GeIrS3 in P21/m by r²SCAN+rVV10 → mean Bader effective charge QB of Ge 1.04 e, mean Bader effective charge QB of Ir 0.60 e, mean Bader effective charge QB of S -0.54 e
YGa₂Al in Cmcm, orthorhombic by r²SCAN → interband part of Im ε(ω) at a photon energy of 0.5 eV 51, interband part of Im ε(ω) at a photon energy of 0.75 eV 46, interband part of Im ε(ω) at a photon energy of 1 eV 49, interband part of Im ε(ω) at a photon energy of 1.25 eV 55, interband part of Im ε(ω) at a photon energy of 1.5 eV 40, interband part of Im ε(ω) at a photon energy of 2 eV 31
Li₄GdBiO₆ in C2, monoclinic by r²SCAN → mean Bader effective charge QB of Li 0.91 e, mean Bader effective charge QB of Gd 2.11 e, mean Bader effective charge QB of Bi 2.48 e, mean Bader effective charge QB of O -1.37 e
Fe₃W(PO₄)₆ in R3, rhombohedral by r²SCAN+U → G 36.8 GPa, modulus of elasticity 86.0 GPa, Poisson ratio (ν) 0.17, ρ 3.36 g/cc, inverse volume compressibility 43.2 GPa, AU 0.67